[r2SCAN0] ordered Sn0.375Ge0.4375Si0.1875 (space group Pm): calculated energy of the lowest unoccupied state relative to the highest occupied state = 0.154 eV
[GW (G₀W₀@r2SCAN)] CuPbAsO4 (space group P-1), neutral O self-interstitial, 28-atom simulation cell: calculated energy of the lowest unoccupied state relative to the highest occupied state = 2.243 eV